Q: What does optB88-vdW give for Sn substituting for Al in Sc2AlInN4 (space group P2/m) (1 in 4) (remark: doubtful: it includes the strain energy of another functional's geometry)?
A: The substitution energy is 4.31 eV.

Task: estimate the r2SCAN meta-GGA result for a sheet of TlI.
Answer: electron affinity 2.41 eV

Task: estimate the DFT (PBEsol) result for the (110) face of Fe5 Ni4 Pt1 (space group P4/mmm, #123) (t<sub>film</sub> = 5.4 Å).
Answer: calculated band gap 0.00 eV

Q: What does DFT-LDA give for a 2D slab of Pt1 S3 Ta1 Te1 (remark: doubtful)?
A: The density of states within about 0.4 eV of the Fermi level is 0.430 states/eV per atom.

Q: What does DFT (PBE) give for the (10-10) face of Bi2 Li3 Y1 (space group P-3m1, #164) (t<sub>film</sub> = 12.1 Å)?
A: The mean distance to the nearest neighbour is 2.859 Å, the distance between the film's outermost nuclei is 11.11 Å and the shortest distance between two atoms is 2.779 Å.

Q: What does r2SCAN meta-GGA give for a Sr dopant on a Th site in Th3 Y1 (space group Pm-3m, #221) (1-in-24 replacement)?
A: The lattice constant a is 5.082 Å, the mean distance from the doped site to its 12 nearest neighbours is 3.677 Å and the change in volume per atom is 1.200 %.

Q: What does MACE-MPA-0 (machine-learned potential) give for Co1 Cu1 V1 (space group I4mm, #107)?
A: The lowest optical phonon at the zone centre (negative if imaginary) is 160.5 cm⁻¹.

Q: What does DFT (PBE) give for a neutral missing As atom in cubic boron arsenide (54-atom supercell, B-rich conditions)?
A: The formation energy is 5.30 eV.